compound; system; functional; remark; result
amorphous In-Ga-Zn-O (In:Ga:Zn = 1:3:2); "O atom (bonded to 2 In and 1 Zn; 3.26 Å from the defect) at an O vacancy (charge 0; the missing O was bonded to 1 In and 2 Zn; nearest metals Zn at 1.8 Å, In at 1.8 Å, Zn at 1.8 Å, In at 3.4 Å and In at 3.4 Å)"; HSE06 on r²SCAN geometries; "such values missed their lab check; a learned potential made the glass"; quadrupole coupling C_Q of ¹⁷O 5.74 MHz
amorphous In-Ga-Zn-O (In:Ga:Zn = 3:1:1); O atom (bonded to 1 In, 1 Ga and 2 Zn at 1.97 to 2.14 Å), pristine structure from quench run 7; r²SCAN with semicore states; "such values missed their lab check; a learned potential made the glass"; quadrupole coupling C_Q of ¹⁷O -1.81 MHz
amorphous In-Ga-Zn-O (In:Ga:Zn = 1:4:1); "O atom (bonded to 3 Ga and 1 Zn; 2.72 Å from the defect) at interstitial H (charge -1; as a hydroxyl; nearest metals Ga at 2.4 Å, Ga at 2.5 Å, In at 2.5 Å, Ga at 3.3 Å and Ga at 3.5 Å)"; HSE06 on r²SCAN geometries; "such values missed their lab check; a learned potential made the glass; the structure isn't a minimum in HSE06; metals trap two of the electrons, and in HSE06 such forms are almost never as stable as charge +1; includes a lasting rearrangement of the glass"; quadrupole coupling C_Q of ¹⁷O -1.79 MHz
amorphous In-Ga-Zn oxide (In:Ga:Zn = 3:2:1); "O atom (bonded to 2 In and 2 Ga; 2.40 Å from the defect) at an O vacancy (charge 0; the missing O was bonded to 1 In, 2 Ga and 1 Zn; nearest metals Ga at 1.8 Å, In at 1.8 Å, Zn at 2.5 Å, Ga at 2.5 Å and Ga at 3.5 Å)"; LAK on r²SCAN geometries; "such values missed their lab check; a learned potential made the glass"; quadrupole coupling C_Q of ¹⁷O -3.32 MHz
amorphous gallium-zinc oxide (1:1 Ga:Zn); "O atom (bonded to 2 Ga and 1 Zn; 2.78 Å from the defect) at an O vacancy holding one H (charge -1; as H on metal; the missing O was bonded to 2 Ga and 1 Zn; nearest metals Ga at 1.8 Å, Ga at 1.8 Å, Zn at 2.4 Å, Zn at 3.0 Å and Zn at 3.3 Å)"; DFT (r2SCAN); "such values missed their lab check; a learned potential made the glass; metals trap two of the electrons"; "quadrupole coupling C_Q of ¹⁷O 5.46 MHz; field-gradient asymmetry η 0.26"
amorphous In-Ga-Zn-O (In:Ga:Zn = 10:1:1); "O atom (bonded to 3 In and 1 Ga; 3.67 Å from the defect) at two interstitial H from a split H2 (charge 0; as one H on metal and a hydroxyl; the metals nearest to either H are In at 1.9 Å, In at 2.0 Å, In at 2.5 Å, In at 2.6 Å and In at 2.7 Å)"; HSE06 on r²SCAN geometries; "such values missed their lab check; a learned potential made the glass"; quadrupole coupling C_Q of ¹⁷O -2.11 MHz
amorphous indium-zinc oxide (1:1 In:Zn); "O atom (bonded to 1 In and 3 Zn; 2.56 Å from the defect) at an O vacancy with one H 2.3 Å away (charge -1; as H on metal; the missing O was bonded to 1 In and 3 Zn; the metals nearest to the vacant site are In at 1.5 Å, Zn at 1.7 Å, Zn at 1.9 Å, Zn at 2.4 Å and Zn at 3.4 Å)"; LAK on r²SCAN geometries; "such values missed their lab check; a learned potential made the glass; it may ionize in a larger cell; metals trap two of the electrons, and in HSE06 such forms are almost never as stable as charge +1"; quadrupole coupling C_Q of ¹⁷O -1.39 MHz
amorphous In-Ga-Zn-O (In:Ga:Zn = 2:1:3); "O atom (bonded to 2 In and 1 Ga; 2.89 Å from the defect) at interstitial H (charge -1; as H on metal; nearest metals Zn at 1.6 Å, In at 1.9 Å, Zn at 2.4 Å, Zn at 2.5 Å and Ga at 2.9 Å)"; DFT (r2SCAN); "such values missed their lab check; a learned potential made the glass; usually not the lowest form at this charge"; "quadrupole coupling C_Q of ¹⁷O 5.85 MHz; field-gradient asymmetry η 0.50"
amorphous gallium-zinc oxide (2:1 Ga:Zn); O atom (bonded to 3 Ga at 1.86 to 1.93 Å), pristine structure from quench run 4; LAK on r²SCAN geometries; "such values missed their lab check; a learned potential made the glass"; quadrupole coupling C_Q of ¹⁷O 5.50 MHz
amorphous gallium-zinc oxide (5:1 Ga:Zn); "O atom (bonded to 2 Ga and 1 Zn; 3.59 Å from the defect) at interstitial H (charge +1; as a hydroxyl; nearest metals Ga at 2.5 Å, Ga at 2.6 Å, Ga at 2.6 Å, Ga at 2.7 Å and Ga at 3.3 Å)"; HSE06 on r²SCAN geometries; "such values missed their lab check; a learned potential made the glass; includes a lasting rearrangement of the glass"; quadrupole coupling C_Q of ¹⁷O 5.75 MHz
amorphous indium-gallium oxide (2:1 In:Ga); "O atom (bonded to 2 In and 2 Ga; 3.88 Å from the defect) at an O vacancy (charge 0; the missing O was bonded to 1 In and 2 Ga; nearest metals In at 1.8 Å, Ga at 1.8 Å, Ga at 2.7 Å, Ga at 3.0 Å and In at 3.6 Å)"; HSE06 on r²SCAN geometries; "such values missed their lab check; a learned potential made the glass; the structure isn't a minimum in HSE06; it may ionize in a larger cell"; quadrupole coupling C_Q of ¹⁷O 1.65 MHz
amorphous In-Ga oxide (In:Ga = 1:2); "O atom (bonded to 1 In and 2 Ga; to 2 In and 1 Ga without the defect; 1.58 Å from the defect) at an O vacancy (charge +2; the missing O was bonded to 1 In and 3 Ga; nearest metals Ga at 1.8 Å, Ga at 2.3 Å, In at 2.8 Å, Ga at 3.2 Å and Ga at 3.5 Å)"; LAK on r²SCAN geometries; "such values missed their lab check; a learned potential made the glass"; quadrupole coupling C_Q of ¹⁷O 6.08 MHz
amorphous Ga-Zn oxide (Ga:Zn = 1:2); "O atom (bonded to 1 Ga and 3 Zn; 3.08 Å from the defect) at an O vacancy holding one H (charge +1; as H on metal; the missing O was bonded to 4 Zn; nearest metals Zn at 1.7 Å, Zn at 2.0 Å, Zn at 2.2 Å, Zn at 2.7 Å and Zn at 3.2 Å)"; DFT (r2SCAN); "such values missed their lab check; a learned potential made the glass"; "quadrupole coupling C_Q of ¹⁷O 1.84 MHz; field-gradient asymmetry η 0.42"
amorphous In-Ga-Zn oxide (In:Ga:Zn = 1:1:4); "O atom (bonded to 1 Ga and 3 Zn; 3.60 Å from the defect) at interstitial H (charge +1; as a hydroxyl; nearest metals Zn at 2.4 Å, Ga at 2.4 Å, Zn at 2.6 Å, In at 2.7 Å and Ga at 3.3 Å)"; LAK on r²SCAN geometries; "such values missed their lab check; a learned potential made the glass; includes a lasting rearrangement of the glass; the sign means little, as η is near 1"; quadrupole coupling C_Q of ¹⁷O 3.26 MHz
amorphous In-Ga-Zn-O (In:Ga:Zn = 4:1:1); "O atom (bonded to 3 In and 1 Zn; 3.93 Å from the defect) at interstitial H (charge -1; as a hydroxyl; nearest metals Zn at 2.5 Å, In at 2.5 Å, In at 2.7 Å, In at 2.8 Å and In at 3.0 Å)"; DFT (r2SCAN); "such values missed their lab check; a learned potential made the glass; metals trap two of the electrons, and in HSE06 such forms are almost never as stable as charge +1; includes a lasting rearrangement of the glass"; "quadrupole coupling C_Q of ¹⁷O 2.52 MHz; field-gradient asymmetry η 0.87"
amorphous indium-gallium oxide (1:1 In:Ga); O atom (bonded to 2 In and 1 Ga at 1.85 to 2.09 Å), pristine structure from quench run 8; LAK on r²SCAN geometries; "such values missed their lab check; a learned potential made the glass"; quadrupole coupling C_Q of ¹⁷O 4.62 MHz
amorphous In-Ga-Zn oxide (In:Ga:Zn = 1:1:2); O atom (bonded to 1 In and 3 Zn at 1.90 to 2.17 Å), defect-free, quenched sample 8; r²SCAN with semicore states; "such values missed their lab check; a learned potential made the glass"; quadrupole coupling C_Q of ¹⁷O -0.79 MHz
amorphous indium-zinc oxide (5:1 In:Zn); "O atom (bonded to 4 In; 3.15 Å from the defect) at interstitial H (charge +1; as a hydroxyl; nearest metals In at 2.6 Å, In at 2.8 Å, In at 2.9 Å, In at 2.9 Å and In at 3.1 Å)"; HSE06 on r²SCAN geometries; "such values missed their lab check; a learned potential made the glass"; quadrupole coupling C_Q of ¹⁷O 2.57 MHz
amorphous In-Zn oxide (In:Zn = 2:1); "O atom (bonded to 3 In and 1 Zn; 2.52 Å from the defect) at an O vacancy holding one H (charge +1; as H on metal; the missing O was bonded to 3 In and 1 Zn; nearest metals In at 2.0 Å, Zn at 2.2 Å, In at 2.2 Å, In at 2.7 Å and Zn at 3.3 Å)"; LAK on r²SCAN geometries; "such values missed their lab check; a learned potential made the glass"; quadrupole coupling C_Q of ¹⁷O 4.84 MHz
amorphous indium-zinc oxide (1:5 In:Zn); "O atom (bonded to 2 In and 2 Zn; 2.99 Å from the defect) at interstitial H (charge +1; as a hydroxyl; nearest metals Zn at 2.3 Å, Zn at 2.4 Å, Zn at 2.5 Å, Zn at 2.6 Å and Zn at 3.1 Å)"; HSE06 on r²SCAN geometries; "such values missed their lab check; a learned potential made the glass; the sign means little, as η is near 1"; quadrupole coupling C_Q of ¹⁷O -2.48 MHz
amorphous In-Ga-Zn-O (In:Ga:Zn = 5:1:3); "O atom (neighbours Ga at 1.84 Å (which has 4 O), Zn at 1.94 Å (4 O), In at 2.13 Å (5 O); 2.44 Å from the defect) at an O vacancy with one H 2.4 Å away (charge -1; as H on metal; the missing O was bonded to 2 In, 1 Ga and 1 Zn; the metals nearest to the vacant site are In at 1.5 Å, In at 1.8 Å, Zn at 2.6 Å, Ga at 2.9 Å and Zn at 3.7 Å)"; LAK on r²SCAN geometries; "such values missed their lab check; a learned potential made the glass; it may ionize in a larger cell; metals trap two of the electrons, and in HSE06 such forms are almost never as stable as charge +1"; "quadrupole coupling C_Q of ¹⁷O 6.01 MHz; field-gradient asymmetry η 0.13"
amorphous In-Ga-Zn-O (In:Ga:Zn = 2:3:1); "O atom (bonded to 2 Ga and 1 Zn; 3.03 Å from the defect) at interstitial H (charge +1; as a hydroxyl; nearest metals Ga at 2.3 Å, Ga at 2.5 Å, Ga at 2.5 Å, Ga at 2.9 Å and Zn at 3.0 Å)"; HSE06 on r²SCAN geometries; "such values missed their lab check; a learned potential made the glass; includes a lasting rearrangement of the glass"; quadrupole coupling C_Q of ¹⁷O 5.20 MHz
amorphous In-Ga oxide (In:Ga = 1:5); O atom (bonded to 1 In and 2 Ga at 1.85 to 2.18 Å), defect-free, quenched sample 6; LAK on r²SCAN geometries; "such values missed their lab check; a learned potential made the glass"; quadrupole coupling C_Q of ¹⁷O 5.04 MHz
amorphous In-Ga-Zn-O (In:Ga:Zn = 5:1:6); "O atom (bonded to 1 In, 1 Ga and 1 Zn; 3.73 Å from the defect) at an O vacancy (charge +2; the missing O was bonded to 2 In and 2 Zn; nearest metals Zn at 2.2 Å, In at 2.2 Å, Zn at 2.6 Å, In at 2.6 Å and Ga at 3.3 Å)"; DFT (r2SCAN); "such values missed their lab check; a learned potential made the glass"; "quadrupole coupling C_Q of ¹⁷O 3.12 MHz; field-gradient asymmetry η 0.78"